DFT results

[PBE] Ta₃B₄C (#166): density = 12.80 g/cm³, energy above competing phases = 21 meV/atom, cohesive energy = 7.82 eV/atom, states at Fermi level = 0.19 per eV per atom
[r²SCAN] LiAlTe₂ (#156): volume = 30.4 Å³/atom
[r2SCAN+U] Sc₂V₂O₇ (#227): largest atomic moment = 0.82 μB, magnetisation = 0.20 T
[HSE06] TiSi₃O₈ (#154): calculated least direct gap = 6.34 eV, density = 2.44 g/cm³, energy above competing phases = 32 meV/atom
[r²SCAN] GaRhI₆ (#43): volume = 35.6 Å³/atom
[PBE] HfBe5 (P6/mmm): bulk modulus = 131 GPa
[r²SCAN] CaCdCl₂F₂ (#99): calculated band gap = 3.60 eV
[r²SCAN] Cs3Pb3Bi (R3c): volume = 52.4 Å³/atom
[r²SCAN] BaPt₂Sb₂ (#129): energy of formation = -0.89 eV/atom
[r²SCAN] Sc₅Mg₃Rh₂Cd₂ (#216), treated as non-magnetic: energy of formation = -0.48 eV/atom
[PBE] Ti₂Sb (#64): bulk modulus = 110 GPa
[r²SCAN] LiAuF2 (P42/mcm): net moment = 0.00 μB/atom
[PBE] La₂TeO₆ (#164): net moment = 0.00 μB/atom
[r²SCAN] Li₆AsF₃ (#129): energy of formation = -2.11 eV/atom
[HSE06] Sr2BeP2 (Cmc21): calculated least direct gap = 1.31 eV, density = 3.32 g/cm³
[r²SCAN] Rb₃Mn₄CuP₄ (#38): calculated least direct gap = 0.95 eV